Simulation summary

| crystal | symmetry | system | method | remark | result |
|---|---|---|---|---|---|
| the gas-phase protolysis Cu(acac)2 + HI → Cu(acac)I + Hacac | - | Hacac: acetylacetone (enol), acac: acetylacetonate | transition-state theory with Eckart tunneling on PW6B95-D3(BJ)//ωB97X-D3(BJ) | the same calculation in ωB97M-V missed its lab check on rates; overstated, as the saddle lies below the reactants | decadic logarithm of the reaction rate constant in cm³ per molecule per second at 100 °C in the high-pressure limit -14.2; decadic logarithm of the reaction rate constant in cm³ per molecule per second at 200 °C in the high-pressure limit -14.1; decadic logarithm of the reaction rate constant in cm³ per molecule per second at 300 °C in the high-pressure limit -14.1; decadic logarithm of the reaction rate constant in cm³ per molecule per second at 400 °C in the high-pressure limit -14.0 |
| gas-phase reaction Al(EtCp)(CH3)2 → Al(cyclo[C(CH2)CHCHCHCH])(CH3)2 + CH3 | - | - | a collision-limit estimate on CCSD(T)//PBE0-D3(BJ) with Lindemann falloff | not checked against measurements | decadic logarithm of the maximum rate coefficient in s⁻¹ at 300 °C in 100 Pa of N₂ -9.7 |
| rutile SnO₂ | - | Ca substitutional on Sn, q = -2, w/o free-carrier scattering, directional avg. | PBEsol (partly with r²SCAN force constants) + T-matrix and Boltzmann transport | the same calculation in r2SCAN missed its lab check on dopants that give free carriers; the defect's scattering is probably a little low | 300 K lattice thermal conductivity at a defect density of 1E17 cm-3 38.4 W/m·K; κL at 300 K with 1 × 10¹⁸ defects/cm³ 38.3 W/m·K; phononic thermal conductivity at 300 K with 1 × 10¹⁹ defects per cubic centimetre 37.3 W/m·K; phonon thermal conductivity at 300 K and a defect density of 1 × 10²⁰ cm⁻³ 30.9 W/m·K; lattice thermal conductivity at 300 K for a defect concentration of 1 × 10²¹ cm⁻³ 16.3 W/m·K |
| C | Fd-3m | Co on C's site, in its lowest form at each charge | DFT-HSE06 | - | hydrostatic strain-induced shift in formation energy for charge state q = +1 at ΔV/V = -1.5%, with EF at the valence band maximum 320 meV; hydrostatic strain-induced shift in formation energy for charge state q = +1 at ΔV/V = +1.5%, with EF at the valence band maximum -311 meV; strain-induced change in formation energy of the defect in charge state +1 with the Fermi level at the valence band maximum, most favourable orientation, (001) biaxial strain of -2% 887 meV; strain-induced change in formation energy of the defect in charge state +1 with the Fermi level at the valence band maximum, most favourable orientation, (001) biaxial strain of +2% -481 meV; formation energy at -1% strain under [110] uniaxial stress relative to the unstrained crystal, charge state +1, energetically most favourable orientation, Fermi level at the valence band maximum 234 meV; formation energy at +1% strain under [110] uniaxial stress relative to the unstrained crystal, charge state +1, energetically most favourable orientation, Fermi level at the valence band maximum -121 meV |
| Co/Si-terminated CoSi(100): SiH₃OC(CH₃)(CHC(CH₃)(O))* -> SiH₂OC(CH₃)(CHC(CH₃)(O))* + H* | - | - | rev-vdW-DF2 | it probably has a faster way to split | TS Si···H distance (bond cleavage) 2.43 angstrom; magnitude of the TS imaginary frequency with the slab atoms held fixed 343 cm^-1; net atomic Bader charges summed over the adsorbate in the transition state -0.88 e; ZPE correction to Ea,fwd -0.04 eV |
| amorphous Al2O3 with 7.2 OH per nm² | - | reaction [C4H7O2]* + MoCl5 → Cl* + [C4H7O2]MoCl4* at a full inhibitor layer of butanoic acid (bound by nPrCOOH + OH* → C4H7O2* + H2O; 4.5 per nm²), less one molecule per cell,, 1.11 nm² cell, gas at 10 Pa | transition-state theory on HSE06-D3(BJ)//r²SCAN+rVV10 | not checked against measurements; an unconfirmed saddle; its electronic state is in doubt; one patch of a glass that a learned potential made; the product can fall back, so it assumes a further step that takes 1 s; the reference layer relaxed to a lower form; the slab has a lower form; with estimated vibrations | log10(r_net / s⁻¹) per site at 250 °C, competing reactions neglected -16.7; log10(r_net / s⁻¹) per site at 400 °C, competing reactions neglected -15.1; log10(r_net / s⁻¹) per site at 550 °C, competing reactions neglected -14.9 |
| Si | - | Fe interstitial defect, M_tot = 3 μ_B at q = +1, M_tot = 2 μ_B at q = 0 | DFT-r2SCAN | this level is far from its measurements; such energies were too low in their lab check | photon energy of vertical emission on electron capture at charge +1, if radiative 0.55 eV; vertical excitation energy from the defect level to the CBM, initial charge state 0 0.71 eV; vertical emission energy for radiative hole capture at charge state 0 0.06 eV; vertical optical transition energy for hole ionization at q = +1 0.22 eV |
| gas-phase reaction Al(vinyl)Cl2 → AlHCl2 + C2H2 | - | - | CCSD(T)//PBE0-D3(BJ) | not checked against measurements | enthalpy of activation, ΔH‡, at T = 298 K for one step 211.7 kJ/mol |
| aqueous cleavage of the Si-N bond of Si(NH2)3-N(SiH3)2 (a cluster model of silicon nitride) by HO2⁻ (keeping its O-O bond) | - | 3 additional explicit H₂O, etchant at 1 mol L⁻¹, associative reaction path | ωB97M-V/C-PCM//B3LYP-D4 | this method missed its lab check | ΔG of the reactant complex vs. separated reactants (25 °C) 28.5 kJ/mol; relative Gibbs energy of TS1 (Si-O formation, 25 °C, separated reactants taken as zero) 42.5 kJ/mol; relative Gibbs energy of the intermediate adduct (25 °C, separated reactants taken as zero) 34.8 kJ/mol; Gibbs energy of the Si–N cleavage/H-transfer transition state TS2 at 25 °C relative to the reactants at infinite separation 75.6 kJ/mol; ΔG(separated reactants → product complex) at 25 °C -14.6 kJ/mol |
| N on O's site in amorphous In-Ga-Zn oxide (In:Ga:Zn = 5:1:6) | - | at an O site originally bonded to In at 2.03 Å, Zn at 2.05 Å, In at 2.09 Å, Zn at 2.44 Å | DFT-r2SCAN | a learned potential made the glass; not checked against measurements, and a related check on crystals missed; one site in one model | V_O filling energy per ½N₂ (charge 0 vacant, -1 occupied, εF at the CBM, negative if energy is released) 1.93 eV; V_O filling energy per ½N₂ (charge +2 vacant, -1 occupied, εF at the CBM, negative if energy is released) 1.99 eV |
| Ge | Fd-3m | P on Ge's site at the extrinsic stacking fault on (111), charge +1 | r²SCAN (VASP) | - | phosphorus Bader net charge at the nearest site to the fault plane -0.6 e; closest phosphorus–germanium contact at the position nearest the plane of the fault 2.427 angstrom; P off-site displacement (site nearest the fault plane) 0.00 angstrom; net atomic charge of P from Bader analysis, far from the fault -0.6 e; shortest nearest-neighbour distance d(P–Ge) at a site remote from the fault 2.431 angstrom; off-center displacement of P far from the fault 0.00 angstrom |
| cubic Y₂O₃ | - | vacancy on the O sublattice, charge +1, spin 1/2, about C1 symmetry, nucleus: Y with 5 O at 2.16 to 2.29 Å, 3.71 Å from the atom with the most spin | PBEsol on HSE06 geometries | - | site spin magnetisation (Voronoi-cell integration) 0.123 electrons |